Simulation summary

## NaSrP (F-43m)
derived from r2SCAN and from AFQMC on cohesion (with the RPA's size correction) results
volumetric cohesive energy from auxiliary-field quantum Monte Carlo: 0.1038 eV/Å³

## CaAg2Se2 (P-3m1, #164)
derived from r2SCAN and from AFQMC on cohesion (with the RPA's size correction) results
volumetric cohesive energy from auxiliary-field quantum Monte Carlo: 0.1508 eV/Å³

## CaMg2As2 (P-3m1)
derived from r2SCAN and from AFQMC on cohesion (with the RPA's size correction) results
volumetric cohesive energy from auxiliary-field quantum Monte Carlo: 0.1407 eV/Å³

## MgAl2GeN4 (I-42m)
derived from r2SCAN and from AFQMC on cohesion (with the RPA's size correction) results
volumetric cohesive energy from auxiliary-field quantum Monte Carlo: 0.4682 eV/Å³

## In2Ti2O7 (C2/m)
derived from r2SCAN and from AFQMC on cohesion (with the RPA's size correction) results
volumetric cohesive energy from auxiliary-field quantum Monte Carlo: 0.4123 eV/Å³